DFT results

Within GFN1-xTB (tight binding), Al3GaBAs5 [R3m] (R3m-type order, 29% pairs of dissimilar atoms) (remark: doubtful: it includes the strain energy of another functional's geometry) is found to have an energy difference ΔE with respect to the R3m arrangement having 14% dissimilar-atom pairs of -8.961 meV atom⁻¹.